Calculated properties

formula & space group & method & result \\
\hline
phase III sodium sulfate & - & r²SCAN & highest phonon frequency 1224 cm-1; highest longitudinal phonon frequency at gamma 1224 cm-1; mean phonon frequency 432 cm-1; Debye temperature of the mean phonon frequency 830 K; widest phonon gap 349 cm-1; zero point energy 80.4 meV/atom \\
cesium hexafluorobismuthate & R-3, no. 148 & r²SCAN & highest phonon frequency 578 cm-1; highest longitudinal phonon frequency at gamma 578 cm-1; mean phonon frequency 228 cm-1; Debye temperature of the mean phonon frequency 437 K; widest phonon gap 261 cm-1; zero point energy 42.4 meV/atom \\
Cs₂NaYSb₂ & Ibam, no. 72 & r2SCAN+rVV10 & highest phonon frequency 206 cm-1; mean phonon frequency 93 cm-1; Debye temperature of the mean phonon frequency 178 K; widest phonon gap 18 cm-1; zero point energy 17.3 meV/atom; isochoric specific heat at 298 K 0.236 J/(g K) \\
AsOF & Cc, no. 9 & r2SCAN+rVV10 & highest phonon frequency 842 cm-1; highest longitudinal phonon frequency at gamma 842 cm-1; mean phonon frequency 318 cm-1; Debye temperature of the mean phonon frequency 610 K; widest phonon gap 105 cm-1; zero point energy 59.1 meV/atom \\
TaW₇ & Im-3m, no. 229 & r²SCAN & highest phonon frequency 228 cm-1; mean phonon frequency 165 cm-1; Debye temperature of the mean phonon frequency 316 K; widest phonon gap 0 cm-1; zero point energy 30.7 meV/atom; isochoric specific heat at 298 K 0.129 J/(g K) \\
Sr2MgMoO6 & I4/m & r²SCAN & highest phonon frequency 824 cm-1; mean phonon frequency 333 cm-1; Debye temperature of the mean phonon frequency 640 K; widest phonon gap 72 cm-1; zero point energy 62.0 meV/atom; isochoric specific heat at 298 K 0.501 J/(g K) \\
Ba₆N₂Te₃ & R-3c, no. 167 & r2SCAN+rVV10 & highest phonon frequency 391 cm-1; highest longitudinal phonon frequency at gamma 389 cm-1; mean phonon frequency 119 cm-1; Debye temperature of the mean phonon frequency 228 K; widest phonon gap 38 cm-1; zero point energy 22.1 meV/atom \\
ordered NaAlTe₀.₅S₁.₅ & C2, no. 5 & r2SCAN+rVV10 & highest phonon frequency 508 cm-1; highest longitudinal phonon frequency at gamma 508 cm-1; mean phonon frequency 218 cm-1; Debye temperature of the mean phonon frequency 417 K; widest phonon gap 37 cm-1; zero point energy 40.5 meV/atom \\